Computed values

Formula; System; Method; Remark; Result
gaseous BCl2(NMe3); name: dichloro(trimethylamine)boron; binary-encounter-Bethe (BEB) theory on Hartree-Fock orbitals with an ωB97M-V threshold; this method missed its lab check; peak electron-impact total ionization cross section (TICS) 18.6 Å²
sapphire (aluminum(III) oxide); yttrium replacing aluminum neighboring a vacant aluminum site, charge 0, spin 1/2, about C1 symmetry, nucleus: Al with 6 O at 1.83 to 1.98 Å, 1.98 Å from the atom with the most spin; DD-PBE0 on HSE06 geometries; a lower, rearranged state exists; "quadrupole coupling constant C_Q(²⁷Al) 5.66 MHz; integrated spin magnetization in the atom's Voronoi volume -0.006 electrons"
the aqueous cleavage of the Si-C bond of SiF3-C≡CH (a cluster model of a low-k film, as made or after a plasma) by water; 3 further explicit waters, in pure water, associative path; ωB97M-V/C-PCM//B3LYP-D4; this method missed its lab check; "Gibbs free energy of activation ΔG‡ at 25 °C for the greatest climb from the reactants or any previously reached minimum 88.1 kJ/mol; log10 k (Eyring, per bond, k in s⁻¹, 25 °C, pure water) -2.6"
bare (100)-oriented Cu; gain peak (mostly the antisymmetric deformation of CH3 bonded to N) in the infrared difference spectrum (after less before, reacting groups only, field normal to the surface, 20 cm-1 line width) of the step SiMe3(NMe2) → SiMe3* + NMe2*, lateral cell size 1.0 nm²; r2SCAN+rVV10; "such values missed their lab check in r2SCAN+rVV10; the product may have lower forms"; harmonic vibrational wavenumber ν̃ 1482 1/cm
monoclinic ZrO2(010) between TiN(001) electrodes with 5.5 more O per nm²; "interstitial F (2.4 Å into the electrode from the electrode's outer plane; nearest its centre are F at 0.0 Å, Ti at 2.1 Å and Ti at 2.2 Å) in a stack"; PBEsol on r2SCAN geometries; "atoms' shifts narrowly missed their lab check; one small model of the interface; includes a wider rearrangement of the stack; atoms move off their sites"; "change in initial-state Ti 2p binding energy caused by the defect at one atom 2.1 Å from its centre -0.11 eV; initial-state Ti 2p BE shift due to the defect for the atom with the lower of 2 distinct values 2.2 Å from its center -0.21 eV; defect-induced Ti 2p BE shift without final-state effects (one atom 2.2 Å from the defect center, higher signed value of the 2 site types there) -0.08 eV; initial-state Ti 2p BE shift due to the defect for the atom with the lower of 2 distinct values 2.5 Å from its center -0.20 eV; defect-induced Ti 2p BE shift without final-state effects (one atom 2.5 Å from the defect center, higher signed value of the 2 site types there) -0.13 eV; change in initial-state N 1s binding energy caused by the defect at one atom 2.5 Å from its centre 0.45 eV"
aqueous oxidation of the Si-Si bond of SiH(OSiH3)2-SiH3 (a cluster model of silicon's native oxide) by H2SO5; 3 extra explicit H2O, preassociated etchant at 1 mol/L, concerted oxidation; PBE0-D3(BJ)/SMD//B3LYP-D4; this method missed its lab check; "G(reactant complex) − G(separated reactants) at 25 °C 25.3 kJ/mol; activation Gibbs energy ΔG‡ with respect to separated reactants, 2 Si–O bonds forming as Si–Si and O–O bonds break, with 2 H transfers, 25 °C 94.4 kJ/mol; Gibbs free energy change from the separated reactants to the product complex at 25 °C -502.3 kJ/mol"
the gas-phase protolysis Pt(CH3O)F5 + CH3OH → Pt(CH3O)2F4 + HF; -; ωB97M-V on a saddle from the learned potential OrbMol-v2; "not checked against measurements; DFT didn't confirm this saddle; a species has a lower, rearranged form; strong spin-orbit coupling is left out"; electronic energy of the step 1 of 2 transition state on the triplet surface relative to separated reactants -13.4 kJ/mol
a-Si3N4 with 4.3 NH2/nm² and 4.3 NH/nm²; etch step (*N)2(*NH)SiF + HF(g) + HF(g) → (*N)(*NH)SiF2 + *NH + HF(g) (HF breaking the Si-N back bond (to *N), with a second HF as the proton's relay), fourfold-coordinated Si, initially 1.61 Å from F and 1.70/1.78/1.82 Å from its N neighbors, 1.78 Å bond dissociates, 1.16 nm² simulation cell; r2SCAN+rVV10; "its edge-sharing tetrahedra may be unusually reactive; one patch of a glass that a learned potential made; one site of one small amorphous model; the surface is metastable, as it has a lower form"; zero-point vibrational energy (ZPVE) correction to the reaction energy, with reactants and products at infinite separation 0.15 eV